Task: estimate the PET-OMAD-S (machine-learned potential) result for hcp Ru (P63/mmc) (+1.5% uniaxial strain along [11-20]) (remark: without LO-TO splitting).
Answer: highest-frequency Γ mode without LO–TO splitting 258 cm⁻¹

Q: What does PBEsol give for Ca3InO (Pm-3m) (remark: without LO-TO splitting)?
A: The highest-frequency Γ mode without LO–TO splitting is 273 cm⁻¹.

Task: estimate the PBEsol result for Ga4AlP4As (I-4m2) (remark: without LO-TO splitting).
Answer: highest-frequency Γ mode without LO–TO splitting 448 cm⁻¹

Task: estimate the r2SCAN+D3(BJ) result for Se4O9 (R-3) (-3% biaxial strain in the (0001) plane, other dimensions held) (remark: without LO-TO splitting).
Answer: highest-frequency Γ mode without LO–TO splitting 802 cm⁻¹